First-principles data

We ran rev-vdW-DF2 on the reaction 4/3 NiAl(s) + Al(CH3)2Cl(g) → 2/3 Ni2Al3(s) + 1/3 AlCl3(s) + 1/2 C(s) + 3/2 CH4(g) (remark: this method missed its lab check, putting depositions too far uphill) and found that its reaction energy without zero-point or thermal corrections is -1.40 eV, its Gibbs reaction energy at 200 °C, all gases at 1 bar each is -1.21 eV, its Gibbs reaction energy at 300 °C, all gases at 1 bar each is -1.17 eV and its Gibbs reaction energy at 400 °C, all gases at 1 bar each is -1.13 eV.
We ran r2SCAN+rVV10//rev-vdW-DF2 on the reaction 3 Al(N(CH3)2)3(g) + Ni(CH2CHCH2)Cp(g) → NiAl3(s) + 17/5 CpH(g) + 9 HCN(g) + 173/10 H2(g) (remark: this method missed its lab check, putting depositions too far uphill) and found that its reaction energy without zero-point or thermal corrections is 25.57 eV, its Gibbs reaction energy at 200 °C, all gases at 1 bar each is 4.45 eV, its Gibbs reaction energy at 300 °C, all gases at 1 bar each is 0.95 eV and its Gibbs reaction energy at 400 °C, all gases at 1 bar each is -2.57 eV.
When the reaction TiBr4(g) + 8 SiH3Cl(g) → TiSi2(s) + 2 SiBr2(g) + 4 SiCl2(g) + 12 H2(g) is calculated with r2SCAN+rVV10//rev-vdW-DF2 (remark: this method missed its lab check, putting depositions too far uphill), the reaction energy without zero-point or thermal corrections is 9.91 eV, the Gibbs reaction energy at 200 °C, all gases at 1 bar each is 4.02 eV, the Gibbs reaction energy at 300 °C, all gases at 1 bar each is 2.93 eV and the Gibbs reaction energy at 400 °C, all gases at 1 bar each is 1.83 eV.
When the reaction 12 TiAl(s) + AlH(CH3)2(g) → 13/2 TiAl2(s) + 7/2 TiH2(s) + 2 TiC(s) is calculated with optB88-vdW//rev-vdW-DF2 (remark: this method missed its lab check, putting depositions too far uphill), the reaction energy without zero-point or thermal corrections is -7.54 eV, the Gibbs reaction energy at 200 °C, all gases at 1 bar each is -6.17 eV, the Gibbs reaction energy at 300 °C, all gases at 1 bar each is -5.82 eV and the Gibbs reaction energy at 400 °C, all gases at 1 bar each is -5.48 eV.
When the reaction Ir(C2H4)2Cp(g) + 37/2 O3(g) → Ir(s) + C2H4(g) + 7 CO2(g) + 37/2 O2(g) + 9/2 H2O(g) is calculated with rev-vdW-DF2 (remark: this method missed its lab check, putting depositions too far uphill), the reaction energy without zero-point or thermal corrections is -63.70 eV, the Gibbs reaction energy at 200 °C, all gases at 1 bar each is -71.35 eV, the Gibbs reaction energy at 300 °C, all gases at 1 bar each is -73.01 eV and the Gibbs reaction energy at 400 °C, all gases at 1 bar each is -74.63 eV.
We ran rev-vdW-DF2 on the reaction Ru(C2H5)Cp(CO)2(g) + 6 H2(g) + NH3(g) → Ru(s) + HCN(g) + 2 CO(g) + 6 CH4(g) (remark: this method missed its lab check, putting depositions too far uphill) and found that its reaction energy without zero-point or thermal corrections is -2.48 eV, its Gibbs reaction energy at 200 °C, all gases at 1 bar each is -3.04 eV, its Gibbs reaction energy at 300 °C, all gases at 1 bar each is -3.28 eV and its Gibbs reaction energy at 400 °C, all gases at 1 bar each is -3.49 eV.
We ran r2SCAN+rVV10//rev-vdW-DF2 on the reaction Mo(acac)3(g) + 9 H2O2(g) → Mo(s) + 9 CO2(g) + 6 CO(g) + 39/2 H2(g) (acac: acetylacetonate) (remark: this method missed its lab check, putting depositions too far uphill) and found that its reaction energy without zero-point or thermal corrections is -10.47 eV, its Gibbs reaction energy at 200 °C, all gases at 1 bar each is -29.62 eV, its Gibbs reaction energy at 300 °C, all gases at 1 bar each is -32.74 eV and its Gibbs reaction energy at 400 °C, all gases at 1 bar each is -35.87 eV.
We ran r2SCAN+rVV10//rev-vdW-DF2 on the reaction Rh(Me-amd)(CO)2(g) + 5/2 O3(g) → Rh(s) + CH3NC(CH3)NCH2(g) + 2 CO2(g) + 5/2 O2(g) + 1/2 H2O(g) (Me-amd: N,N'-dimethylacetamidinate) (remark: this method missed its lab check, putting depositions too far uphill) and found that its reaction energy without zero-point or thermal corrections is -9.53 eV, its Gibbs reaction energy at 200 °C, all gases at 1 bar each is -11.09 eV, its Gibbs reaction energy at 300 °C, all gases at 1 bar each is -11.41 eV and its Gibbs reaction energy at 400 °C, all gases at 1 bar each is -11.73 eV.
When the reaction Sc(MeCp)3(g) + 3 Al(CH3CH(CH2)CH3)3(g) → Al3Sc(s) + 3 cyclo[C(CH2)CHCHCHCH](g) + 9 CH3C(CH2)CH3(g) + 6 H2(g) is calculated with RPBE//rev-vdW-DF2 (remark: this method missed its lab check, putting depositions too far uphill), the reaction energy without zero-point or thermal corrections is 8.45 eV, the Gibbs reaction energy at 200 °C, all gases at 1 bar each is -3.08 eV, the Gibbs reaction energy at 300 °C, all gases at 1 bar each is -5.10 eV and the Gibbs reaction energy at 400 °C, all gases at 1 bar each is -7.13 eV.
We ran r2SCAN+rVV10//rev-vdW-DF2 on the reaction Co(Me-amd)2(g) + 2 SiH3N(CH3)2(g) → CoSi2(s) + HMe-amd(g) + CH3NCNCH3(g) + 2 HN(CH3)2(g) + 1/2 C2H4(g) + 2 H2(g) (HMe-amd: N,N'-dimethylacetamidine, Me-amd: N,N'-dimethylacetamidinate) (remark: this method missed its lab check, putting depositions too far uphill) and found that its reaction energy without zero-point or thermal corrections is -0.50 eV, its Gibbs reaction energy at 200 °C, all gases at 1 bar each is -2.53 eV, its Gibbs reaction energy at 300 °C, all gases at 1 bar each is -2.95 eV and its Gibbs reaction energy at 400 °C, all gases at 1 bar each is -3.37 eV.
When the reaction Ir(CH2CHCH2)(CO)3(g) → Ir(s) + 13/4 C(s) + 3/2 CO2(g) + 5/4 CH4(g) is calculated with rev-vdW-DF2 (remark: this method missed its lab check, putting depositions too far uphill), the reaction energy without zero-point or thermal corrections is -3.53 eV, the Gibbs reaction energy at 200 °C, all gases at 1 bar each is -4.22 eV, the Gibbs reaction energy at 300 °C, all gases at 1 bar each is -4.36 eV and the Gibbs reaction energy at 400 °C, all gases at 1 bar each is -4.49 eV.
When the reaction 7/2 IrSi(s) + Ir(acac)(CO)2(g) → 3/2 Ir3Si(s) + 2 SiO2(s) + 21/4 C(s) + 7/4 CH4(g) (acac: acetylacetonate) is calculated with r2SCAN+rVV10//rev-vdW-DF2 (remark: this method missed its lab check, putting depositions too far uphill), the reaction energy without zero-point or thermal corrections is -10.62 eV, the Gibbs reaction energy at 200 °C, all gases at 1 bar each is -10.26 eV, the Gibbs reaction energy at 300 °C, all gases at 1 bar each is -10.17 eV and the Gibbs reaction energy at 400 °C, all gases at 1 bar each is -10.08 eV.
When the reaction W((CH3)3CN)2(N(CH3)2)2(g) + 2 SiH4(g) → WSi2(s) + 2 CH3C(CH2)CH3(g) + 2 CH3NCH2(g) + 3 H2(g) + 2 NH3(g) is calculated with RPBE//rev-vdW-DF2 (remark: this method missed its lab check, putting depositions too far uphill), the reaction energy without zero-point or thermal corrections is 0.46 eV, the Gibbs reaction energy at 200 °C, all gases at 1 bar each is -3.87 eV, the Gibbs reaction energy at 300 °C, all gases at 1 bar each is -4.72 eV and the Gibbs reaction energy at 400 °C, all gases at 1 bar each is -5.57 eV.
We ran rev-vdW-DF2 on the reaction 2 Al(C2H5)3(g) + 1/2 [NiCl2]2(g) → Ni(s) + 2 Al(C2H5)2Cl(g) + C2H4(g) + C2H6(g) (remark: this method missed its lab check, putting depositions too far uphill) and found that its reaction energy without zero-point or thermal corrections is -3.17 eV, its Gibbs reaction energy at 200 °C, all gases at 1 bar each is -4.01 eV, its Gibbs reaction energy at 300 °C, all gases at 1 bar each is -4.18 eV and its Gibbs reaction energy at 400 °C, all gases at 1 bar each is -4.34 eV.
We ran rev-vdW-DF2 on the reaction NbCp(CO)4(g) + Si2H6(g) → NbSi2(s) + 5/3 CH3CCH(g) + 4 CO(g) + 13/6 H2(g) (remark: this method missed its lab check, putting depositions too far uphill) and found that its reaction energy without zero-point or thermal corrections is 4.00 eV, its Gibbs reaction energy at 200 °C, all gases at 1 bar each is -0.14 eV, its Gibbs reaction energy at 300 °C, all gases at 1 bar each is -0.94 eV and its Gibbs reaction energy at 400 °C, all gases at 1 bar each is -1.73 eV.
We ran optB88-vdW//rev-vdW-DF2 on the reaction 2 IrSi(s) + SiH2Cl2(g) → 1/2 Ir4Si5(s) + 1/2 SiCl4(g) + H2(g) (remark: not checked against measurements) and found that its reaction energy without zero-point or thermal corrections is -0.29 eV, its Gibbs reaction energy at 200 °C, all gases at 1 bar each is -0.42 eV, its Gibbs reaction energy at 300 °C, all gases at 1 bar each is -0.44 eV and its Gibbs reaction energy at 400 °C, all gases at 1 bar each is -0.46 eV.